Simulation summary

compound & symmetry & method & result \\
\hline
Mg₂CuGe & P2₁/m & r2SCAN meta-GGA & (ρλ)_max (worst transport axis) 28.6 ×10⁻¹⁶ Ω m² \\
MnSc₂NpO₈ & Cmmm & HSE06 hybrid DFT & calculated direct gap Eg^dir 2.84 eV \\
Cu₂AlGeTe₄ & I4̄2m & r2SCAN+rVV10 & density of states at the Fermi level with spin-orbit coupling 0.35 per eV per atom \\
LaMg₃Pd₂ & P6/mmm & r2SCAN meta-GGA & hyperbolic spectral bandwidth Δ(ħω) 0.00 eV; mean ε2 over 800–2500 nm (interband only, no Drude term) 41 \\